Within HSE06 ΔSCF on r2SCAN+rVV10 geometries, a C atom (in C5HF6O2; bonded to 3 F and C; one of 2 alike) of reacted hexafluoroacetylacetone (enol) (split into C5HF6O2 (on Hf) and H (on O)) on hydroxylated monoclinic HfO2(001), with 7.6 bridging OH per nm² (coverage 0.95 per nm²) (remark: not checked against measurements; other products may be lower) is found to have a core-level C 1s binding-energy shift relative to C bonded to 3 F and C in gaseous Hhfac, a mean over 2 such atoms of -1.58 eV.

A C atom (in C8H17FeN2; bonded to 3 H and C; C-C 1.50 Å) of the adsorbed product of the step O-H* + Fe(iPr-amd)2 → O-Fe(iPr-amd)* + HiPr-amd (iPr-amd = N,N'-diisopropylacetamidinato) on α-cristobalite SiO2(101) with 4.9 single silanols per nm² (coverage 0.61 per nm²) was studied in PBEsol ΔSCF on r2SCAN+rVV10 geometries (remark: not checked against measurements; the product may have lower forms; less sure, as electrons probably drifted into a level that the hole pulls down), where its shift in C 1s core ionisation energy relative to carbon attached to 4 H in CH4 gas equals -0.09 eV.